Simulation summary

Q: What does PBEsol give for Ba3Ti2S6 (space group I4/mmm) (-1% biaxial strain in the (001) plane)?
A: The lattice strain Δd/d_0 of the (001) planes is 0.629 %.

Q: What does r²SCAN give for Rb2CdF2I2 (space group I4/mmm) (-1.5% biaxial strain in the (001) plane)?
A: The lattice strain Δd/d_0 of the (001) planes is 0.900 %.

Q: What does r²SCAN give for MoCo (space group P4/mmm) (-1% biaxial strain in the (001) plane)?
A: The lattice strain Δd/d_0 of the (001) planes is 0.821 %.

Q: What does r²SCAN give for Hg2STe (space group P-4m2) (+3% biaxial strain in the (001) plane)?
A: The lattice strain Δd/d_0 of the (001) planes is -4.580 %.